Computed values

When a neutral Ru vacancy in Li4RuH6 (R-3c) (44-atom cell, from the pure elements) is calculated with r2SCAN meta-GGA, the E_form is 6.58 eV.
When the (010) surface of La3Bi2Te (Immm) (9.8 Å film) is calculated with DFT-LDA (remark: doubtful), the density of electronic states g(E) within roughly 0.2 eV on either side of the Fermi level is 0.304 states/eV per atom.
We ran DFT (PBEsol) on a (100) film of Mg2TaN3 (t_film ≈ 10 Å, surface ∥ parent {11-20}_hex) and found that its cell length a is 5.209 Å, its unit-cell parameter b is 5.959 Å, its average nearest-neighbour interatomic distance is 1.957 Å and its vertical distance between the top and bottom atoms is 8.205 Å.
We ran r2SCAN meta-GGA on a (100) film of Mg4Pt2Ga3 (thickness: approx. 14 Å, indexing: ordered cell, substitution: Al for outermost Mg) and found that its density of electronic states g(E) within roughly 0.2 eV on either side of the Fermi level is 0.306 states/eV per atom.
We ran r2SCAN+rVV10 on In6ReSe7 (P1) (dopants on mutually distant sites) and found that its minimum Re–Re separation is 5.294 Å.
We ran r2SCAN+D3(BJ) on S substituting for Cl in LiH3N3C3O3Cl (R3m) (1 in 4) (remark: doubtful: it relaxed to a cell whose proportions differ from the given one's by over 8%) and found that its net spin magnetisation per cell is 1 Bohr magnetons and its highest spin moment of any atom is 0.513 Bohr magnetons.
We ran DFT (PBEsol) on neutral Pd on the Zn site in MgPd2Zn (P4/mmm) (32-atom supercell, elemental reference states) and found that its E_form is 0.84 eV.
When a substitutional Sn impurity at the P site in chalcopyrite-type CuPN2 (site fraction 1/10) is calculated with HSE06 hybrid DFT, the computed widest gap in the density of states around EF is 2.571 eV, the computed E_LUMO − E_HOMO is 0.508 eV, the net spin magnetisation per cell is 1 Bohr magnetons and the highest spin moment of any atom is 0.630 Bohr magnetons.
When neutral Sn on the Pd site (site 5 of 5) in TiPd12Sn3 (P4/mmm) (32-atom supercell) is calculated with optB88-vdW, the density of electronic states g(E) within roughly 0.4 eV on either side of the Fermi level is 0.406 states/eV per atom.
We ran r2SCAN+rVV10 on a substitutional Ni impurity at the Cu site in Ta4CuGa (I422) (site fraction 1/4) and found that its density of electronic states g(E) within roughly 0.4 eV on either side of the Fermi level is 0.684 states/eV per atom.
We ran HSE06 hybrid DFT on BaPdP (P6_3/mmc) (remark: doubtful: it includes the strain energy of another functional's geometry) and found that its E_f is -1.08 eV per atom.
When strontium pyrotantalate (C2/m) is calculated with HSE06 hybrid DFT, the computed energy gap is 6.14 eV. When Sr2Ta2O7 (Cmcm) is measured, the band gap is 4.6 eV (powder).